crystal; space group; system; functional; remark; result
TiSi2; Fddd; titanium vacancy at a stacking fault on the (001) plane, with a shift of 1/4[110], axes b < a < c; r2SCAN meta-GGA; not checked against measurements; "ΔE_seg (site adjacent to the fault plane, nearest position, negative = segregation favored) 0.030 eV; E_seg at the most stable site near the fault, negative for binding -0.056 eV"
dissociation step Mo(HF)NF3(ad) → MoNF3(ad) + HF(ad) on β-Mo2N(001) with mixed Mo/N termination; -; -; rev-vdW-DF2; this method puts whole depositions too far uphill; ΔEr (each adsorbed species calculated separately) -0.06 eV
shorted MIM capacitor with a wurtzite AlN(0001) dielectric and Mo(110) electrodes; -; 12 cation planes thick, bcc Mo strained to fit the film, abrupt single-domain model, at the interface that the polarization points toward; r2SCAN+rVV10; not checked against measurements; "areal number density of film Al to electrode Mo contacts 21.6 per nm²; d_min(Al_film–Mo_electrode) 2.75 Å; average Al(film)–Mo(electrode) contact distance 2.95 Å"
InGaZnO4; P2/m; Si–vacancy complex (Si_Ga–V_Zn), Ga and Zn ordered in rows, charge 0, spin 1/2, about C1 symmetry, nucleus: Si with 4 O at 1.62 to 1.68 Å, part of the defect, 5.26 Å from the atom with the most spin; r2SCAN on HSE06 geometries; "this charge is never the stable one; the isotropic part lacks core polarization"; "isotropic part of the ²⁹Si hyperfine tensor 0.03 MHz; ²⁹Si anisotropic HFCC A_aniso (A∥ = A_iso + 2A_aniso) -0.11 MHz"